Crystal  Space group  Functional  Atomic volume [Å³/atom]
Tb6IrI10  P-1  r²SCAN+rVV10  37
Ti2SbSe6  C2/m, monoclinic  r²SCAN+rVV10  24